DFT results

Task: estimate the r2SCAN ΔSCF result for substitutional Mo on the Zn site (MoZn) in zincite (zinc oxide) (charge +4, atom: O with 1 Mo at 1.81 Å and 2 Zn at 2.17 Å, 1.8 Å from the defect) (remark: such values missed their lab check; less sure, as charge may have moved towards the hole).
Answer: O 1s BE shift vs. pristine crystal 2.90 eV and final-state contribution to the O 1s core-level shift relative to the perfect crystal -0.46 eV

Q: What does HSE06 ΔSCF give for an O atom (bonded to 2 Ga at 1.79 to 2.01 Å and 1 In at 2.14 Å; 3.7 Å from the defect's centre; 2.4 Å into the amorphous InGa3Zn2O8 from the interface) at an O vacancy (charge 0; 4.1 Å into the amorphous InGa3Zn2O8 from the interface) in a stack of bilayer of a-HfO2 on top of a-InGa3Zn2O8 (remark: atoms' shifts narrowly missed their lab check; one small model of the interface; includes a wider rearrangement of the stack)?
A: The XPS binding-energy shift of O 1s from the same atom's defect-free value is -0.43 eV.